Task: estimate the PET-OMat-S (machine-learned potential) result for Hg4Zn2Se3Te3 in Pm.
Answer: volume 31.2 Å³ per atom

Q: What does MACE-MPA-0 (machine-learned potential) give for Mg3Sc3Tl2 in Amm2?
A: The volume is 23.3 Å³ per atom.